crystal	symmetry	case	theory	remark	result
β-silicon nitride	-	Al–vacancy complex (Al_Si–V_N), on the N site with 3 Si neighbours at a mean 1.73 Å, net spin 0 μB at charge 0 and 1 μB at charge -1	HSE06	-	(-1/0) thermodynamic transition level above the valence band edge 3.57 eV; (-1/0) thermodynamic transition level below the conduction band edge 2.20 eV
wurtzite GaN	P63mc	Li on Ga's site next to interstitial Be, net spin 1 μB at charge +1 and 0 μB at charge 0	r²SCAN	it has rearranged away from the named sites; the same atoms are lower as another defect; one charge would lose its carrier to a band; depends on the cell's size	mass-weighted atomic displacement between the relaxed +1 and 0 charge states 0.90 amu^½ Å; largest shift in atomic position between the relaxed +1 and 0 charge states 0.09 Å
glassy La2Hf2O7	-	reaction Hf-O + HF → Hf-F + H-O of one molecule with one Hf-O bond, lowest found in a search over such bonds	r2SCAN+rVV10	this method missed its lab check on reaction energies; a learned potential made the glass; the search is unsure in glasses with a metal; may be too high, as the bonds picked for it gave no value; the attacked bond doesn't fully break	energy of reaction from the separated gas molecule and glass, negative when energetically favored -1.66 eV
amorphous InGaZnO_x (In/Ga/Zn molar ratio 2/3/1)	-	Ga atom (bonded to 4 O at 1.77 to 1.87 Å), defect-free, quenched sample 7	HSE06 on r2SCAN geometries	such values missed their lab check; a learned potential made the glass	⁷¹Ga quadrupolar coupling constant C_Q 21.6 MHz
alpha-quartz silica	-	Hf–S complex (Hf_Si–S_O), charge +1, spin 1/2, about C1 symmetry, nucleus: S with 1 Si at 2.13 Å and 1 Hf at 2.74 Å, part of the defect and with the most spin	r2SCAN on HSE06 geometries	the isotropic part lacks core polarization	³³S Fermi contact hyperfine coupling 50.8 MHz; uniaxial hyperfine constant (A∥ − a)/2 of sulfur-33 81.4 MHz
the (10-11)[1-210] symmetric tilt grain boundary in hcp Ru	-	pulled along its normal at 0 K with the lateral lattice held, 28-site bicrystal 2.7 Å across at its narrowest with boundaries 14 Å apart, 450 eV cutoff, strain counted from the clean bicrystal's length	r²SCAN	-	most-stretched Ru–Ru bond length at peak stress 3.70 Å; largest free-volume sphere radius at peak stress, measured to the nearest nucleus 2.1 Å; maximum relative lateral slip of neighbor atoms at the stress maximum 0.3 Å
the second intermediate in the aqueous cleavage of the Si-Si bond of Si(OH)3-Si(SiH3)2GeH3 (a cluster model of SiGe) by OH⁻	-	3 further explicit waters, etchant at 1 mol/L, associative path; at this point: with the bond broken and a new group on the center	B3LYP-D4/C-PCM	-	Si(central)–Si(leaving) bond length 4.347 Å
hydroxylated monoclinic HfO2(-111), with 2.3 terminal OH and 2.3 bridging OH per nm²	-	band of the bend of OH bonded to two Hf (the higher in wavenumber of 2 such; 2 modes per cell) at the reacting site before the step O-H* + ZrCl4 → O-ZrCl3* + HCl, 1.3 nm² cell	rev-vdW-DF2	not checked against measurements	infrared intensity per cell for polarization perpendicular to the surface 1.4 km/mol
zircon-type hafnium silicate	-	Mn at the Hf position, net spin 4 μB at charge -1 and 5 μB at charge -2	HISS + one-dimensional multiphonon theory with HSE06 coupling	other routes probably dominate; depends on where the coupling is taken; such values missed their lab check badly, and real capture can be far faster	hole trapping cross-section at 300 K, direct multiphonon mechanism, trap charge -2 before capture 4.2e-24 cm²
amorphous Si2N2O with NH2, OH and NH surface densities of 1.7, 3.4 and 3.4 nm⁻², respectively	-	etch step (*NH)2(*O)Si(OH) + HF(g) + NH3(g) → (*NH)2SiF(OH) + *OH + NH3(g) (HF breaking the Si-O back bond, with NH3 as the proton's relay), at the Si that starts bonded to O at 1.62, O at 1.66, N at 1.70 and N at 1.73 Å, whose 1.66 Å bond breaks, 1.18 nm² cell	r2SCAN+rVV10	its edge-sharing tetrahedra may be unusually reactive; one patch of a glass that a learned potential made; one site of one small amorphous model; the surface is metastable, as it has a lower form	length of the new silicon–fluorine bond in the reaction product 1.59 Å; length of the new oxygen–hydrogen bond in the reaction product 0.99 Å
otherwise H-passivated Ge(001)-2×1 surface	-	reaction Si2Cl6(g) → Si2Cl5* + Cl* (dissociative adsorption) at the two atoms of one dimer (bare Ge and bare Ge), 2.56 nm² cell	RPBE//r2SCAN+rVV10	not checked against measurements	binding energy before reaction (negative if bound) 0.45 eV; energy of the product relative to the separated reactants -0.56 eV
Ca at the coincidence interface of Cu(111) with bcc Ta(110)	-	one solute atom per 0.78 nm², matched at 14:10 surface cells, rotated by 10.2°, Ta strained by 3.1% and -2.7%	RPBE	not checked against measurements; an idealized interface, with no sites tried inside the Ta	segregation energy at the most stable site, relative to a substitutional site in bulk Cu (negative = favorable segregation) -0.59 eV
a-HfO2/a-In3GaZn2O8 stack	-	In atom (bonded to 4 O at 2.06 to 2.35 Å and 1 In at 2.82 Å; 2.0 Å from the defect's centre; 3.8 Å into the amorphous In3GaZn2O8 from the interface) at an O vacancy (charge 0; 4.0 Å into the amorphous In3GaZn2O8 from the interface) in a stack	HSE06 ΔSCF	atoms' shifts narrowly missed their lab check; one small model of the interface; includes a wider rearrangement of the stack; atoms move off their sites; the defect has rebonded away from its first site	In 3d core-level shift with respect to the mean binding energy in the interior of a-In3GaZn2O8 without the defect -0.14 eV
gaseous WH	-	name: tungsten monohydride	G0W0@ωB97X-D3(BJ)//ωB97X-D3(BJ)	not checked against measurements	EB of occupied level 1 (numbered from the HOMO, degenerate levels grouped) 8.0 eV; EB of occupied level 2 (numbered from the HOMO, degenerate levels grouped) 8.4 eV; EB of occupied level 3 (numbered from the HOMO, degenerate levels grouped) 10.5 eV; EB of occupied level 4 (numbered from the HOMO, degenerate levels grouped) 11.3 eV
RhSi	Pnma	dissolved Os, rich limits set by the pure elements or spontaneous vacancies, ignoring other compounds	PBEsol on r2SCAN geometries	not checked against measurements	equilibrium Ea for interstitial diffusion from the ground-state site, Rh-rich 4.26 eV; equilibrium Ea for interstitial diffusion from the ground-state site, Si-rich 6.03 eV
Fe	Im-3m	in shear on (112) along [11-1], other stresses relaxed	r²SCAN	the same calculation in PBEsol missed its lab check; functionals differ widely for this metal; in PBEsol an instability sets in before the peak	ideal shear strength (ISS) taken as the first peak in true stress 12.7 GPa